Calculated properties

Sr11LaFe6Mo6O36 [P1, triclinic]; r2SCAN+U; elastic modulus c44 53.3 GPa; elastic modulus c55 75.3 GPa; elastic modulus c66 70.6 GPa; elastic modulus c14 -9.5 GPa; elastic modulus c15 20.5 GPa; elastic modulus c16 4.8 GPa
Rb2KAl3F12 [R-3m]; hybrid DFT (HSE06); calculated smallest valence-to-conduction band separation at the same k-point 9.28 eV; bandgap calculated with spin–orbit coupling (SOC) 9.22 eV
Ba2MnGaS5 [Cmc21, orthorhombic]; r2SCAN+rVV10; spacing between the uppermost valence band and the next one of like spin 0.62 eV
Tl3Ce2NpS6 [C2/m, monoclinic]; r2SCAN+rVV10 shifted to the HSE06 gap; calculated excess of the optical onset over the energy gap 0.15 eV; direct-transition absorption onset at α = 10 × 10⁴ cm⁻¹ 3.16 eV; direct-transition absorption coefficient α(589 nm) 0.00 per μm; theoretical maximum power conversion efficiency of a 0.5 μm thick solar cell from direct absorption 10.8 %